Simulation summary

crystal, symmetry, system, method, result
TaRhNiLi, I-4m2, -, DFT-HSE06, formation enthalpy -0.35 eV per atom
YMnRuGe2, F222, -, PBEsol+DMFT, largest paramagnetic-state d-shell local moment at long times 2.898 μ_B; max. instantaneous d moment 3.200 μ_B
CoAlSb, F-43m, -, RPA@r²SCAN, formation enthalpy -0.27 eV per atom
WP2, Cmc21, +6.75% shear strain between [010] and [100], MACE-MPA-0 (machine-learned potential), strain energy E_s 22.91 meV atom⁻¹; shear stress component 7.439 GPa